First-principles data

We ran RPBE ΔSCF on r2SCAN+rVV10 geometries on a Mo atom (bonded to 3 C, and to O and 3 Ru of the surface) of intact adsorbed Mo(C6H6)2 on Ru(0001), with a quarter layer of O in hcp hollows (2×2) (coverage 0.99 per nm²) (remark: its lab check passed, but had no case like this; partly dissociated, with a bond stretched by over 18%; its calibration, in a metal, may not carry over; at best metastable, as a reacted form is lower; a bond of the surface opens; less sure for a transition metal in a compound) and found that its core-level Mo 3d5/2 binding energy (from the Fermi level, calibrated to one measured line) is 228.03 eV.

When a surface Mo atom (bonded to 10 Mo, and to Ti and I of the adsorbate; level with the adsorbate-free surface's top heavy atom; one of 4 alike) beside reacted TiI4 (split into I3Ti (on Mo) and I (on Mo)) on clean Mo(110) (adsorbate coverage of 0.89 per nm²) is calculated with r2SCAN ΔSCF on r2SCAN+rVV10 geometries (remark: its lab check passed, but had no case like this; other products may be lower), the core-level Mo 3d5/2 binding energy (from the Fermi level, calibrated to one measured line) is 227.56 eV, the core-level Mo 3d5/2 binding-energy shift (relative to the substrate's own line) is -0.34 eV, the initial-state part of the Mo 3d5/2 shift (relative to the substrate's own line) is -0.31 eV and the final-state (screening) part of the Mo 3d5/2 shift (relative to the substrate's own line) is -0.03 eV.